Task: estimate the r2SCAN with HSE06 band edges result for substitutional S on the Cl site in Ba(NO3)Cl in Pnma, No. 62.
Answer: transition level ε(−/0) measured from the VBM 2.88 eV and transition level ε(−/0) measured down from the CBM 2.02 eV

Q: What does HSE give for substitutional Sn on the Sb site in YNiSb in F-43m, No. 216?
A: The transition level ε(−/0) measured from the VBM is 0.02 eV and the transition level ε(−/0) measured down from the CBM is 0.42 eV.

Q: What does HSE give for substitutional Sn on the As site in Cd2SiAs4 in Pnma, No. 62 (4c site (0.11, 0.25, 0.43))?
A: The transition level ε(−/0) measured from the VBM is 0.02 eV and the transition level ε(−/0) measured down from the CBM is 0.75 eV.

Q: What does HSE give for an O vacancy in SI2O6 in C2/c, No. 15 (frac. coords [0.22, 0.49, 0.14], Wyckoff symbol 8f)?
A: The transition level ε(−/0) measured from the VBM is 2.03 eV, the transition level ε(−/0) measured down from the CBM is 1.06 eV, the transition level ε(2−/−) measured from the VBM is 2.57 eV and the transition level ε(2−/−) measured down from the CBM is 0.51 eV.

Task: estimate the DD-RSH-CAM result for O vacancy in AgZnPO4 in P21 (site 2a at 0.23 0.17 0.68) (remark: further charges may be stable).
Answer: transition level ε(0/2+) measured from the VBM 3.07 eV and transition level ε(0/2+) measured down from the CBM 3.11 eV

Task: estimate the r2SCAN+rVV10 with HSE06 band edges result for interstitial H in Ba3S4I2 in C2/c.
Answer: transition level ε(−/+) measured from the VBM 1.18 eV and transition level ε(−/+) measured down from the CBM 2.07 eV

Task: estimate the r2SCAN with HSE06 band edges result for substitutional Zr on the Sc site in ScGa7N8 in Cm, No. 8.
Answer: transition level ε(0/+) measured from the VBM 3.36 eV and transition level ε(0/+) measured down from the CBM 0.03 eV

Task: estimate the r2SCAN with HSE06 band edges result for substitutional Al on the Si site in NaSi in C2/c, No. 15 (frac. coords [0.1, 0.46, 0.86], Wyckoff symbol 8f) (remark: further charges may be stable).
Answer: transition level ε(−/0) measured from the VBM 0.73 eV and transition level ε(−/0) measured down from the CBM 0.94 eV

Task: estimate the HSE result for an O interstitial in Ba3Nb2O2(PO4)4 in P-1, No. 2.
Answer: transition level ε(2−/0) measured from the VBM 3.20 eV and transition level ε(2−/0) measured down from the CBM 1.70 eV

Task: estimate the PBE0 result for a defect pair of substitutional Al on the Ga site and substitutional Li on the Zn site in InGaZnO4 in P2/m, No. 10 (alloy with ordered site occupancy).
Answer: transition level ε(0/+) measured from the VBM 0.62 eV and transition level ε(−/0) measured from the VBM 0.86 eV

Task: estimate the HSE result for substitutional Zr on the Y site in SrYF5 in C2/c, No. 15.
Answer: transition level ε(0/+) measured from the VBM 7.10 eV, transition level ε(0/+) measured down from the CBM 2.38 eV, transition level ε(−/0) measured from the VBM 9.18 eV and transition level ε(−/0) measured down from the CBM 0.31 eV

Q: What does r²SCAN give for a defect pair of substitutional Mg on the Si site and a Na interstitial in alpha-quartz SiO2 in P3221, No. 154?
A: The transition level ε(−/0) measured from the VBM is 1.49 eV.